Simulation summary

Within HSE06 + spin-orbit coupling, electrons in the conduction band of Sr2SiO4 (Fddd) is found to have a thermopower S with 1e+18 carriers/cm³ at 900 K of -529 μV/K, a thermopower S with 1e+19 carriers/cm³ at 900 K of -332 μV/K and a thermopower S with 1e+20 carriers/cm³ at 900 K of -151 μV/K.
Within HSE06 + spin-orbit coupling, hole carriers in As2Se3 (P-3m1) is found to have a thermopower S with 1e+18 carriers/cm³ at 900 K of 262 μV/K, a thermopower S with 1e+19 carriers/cm³ at 900 K of 522 μV/K, a thermopower S with 1e+20 carriers/cm³ at 900 K of 336 μV/K and a thermopower S with 1e+21 carriers/cm³ at 900 K of 153 μV/K.
Electrons in the conduction band of AgSrAs (P6_3/mmc) was studied in r2SCAN + spin-orbit coupling (remark: The undoped crystal's own electrons and holes change the coefficient by 10 μV/K or more up to 10¹⁸ per cm³ at 600 K and up to 10¹⁹ at 900 K, and the second set's often at heavier doping and lower temperature too. Those values hang on the gap, and on giving electrons and holes the same relaxation time. r2SCAN usually makes a gap too narrow. HSE06 gives these bands a gap of 0.32 eV), where its thermopower S with 1e+18 carriers/cm³ at 900 K equals -60 μV/K, its thermopower S with 1e+19 carriers/cm³ at 900 K equals -148 μV/K and its thermopower S with 1e+20 carriers/cm³ at 900 K equals -178 μV/K.
Hole carriers in Ta2Zn2O7 (C2/m) was studied in r2SCAN + spin-orbit coupling, where its thermopower S with 1e+18 carriers/cm³ at 900 K equals 822 μV/K, its thermopower S with 1e+19 carriers/cm³ at 900 K equals 623 μV/K, its thermopower S with 1e+20 carriers/cm³ at 900 K equals 425 μV/K and its thermopower S with 1e+21 carriers/cm³ at 900 K equals 228 μV/K.